[r2SCAN+rVV10] (101) surface of α-cristobalite SiO2 with 4.9 Q³ silanols/nm², band of the rock of CH3 bonded to C (mixed with the skeletal bend at N bonded to two C and Hf; the 7th highest in wavenumber of 7 such; one mode per cell) at the reacting site after the step O-H* + Hf(NEt2)4 → O-Hf(NEt2)3* + HNEt2, in-plane cell area of 1.6 nm² (remark: not checked against measurements; the product may have lower forms; less sure, as it couples to atoms that were held): infrared band strength per cell for out-of-plane polarisation = 0.2 km/mol